Calculated properties

DFT (r2SCAN) run on c-BN, tungsten interstitial, neutral finished: shortest W–B interatomic distance = 1.91 Å, spring constant for stretching between tungsten and the closest boron atom = 28.6 eV/Å², W–B distance (2nd to 3rd nearest B atoms) = 1.94 Å, bond-stretching force constant between tungsten and each of its 2nd to 3rd closest boron atoms = 23.2 eV/Å², interatomic distance r(W–B) to the 4th closest B atom = 1.99 Å, spring constant along the line from tungsten to the 4th closest boron atom = 18.1 eV/Å²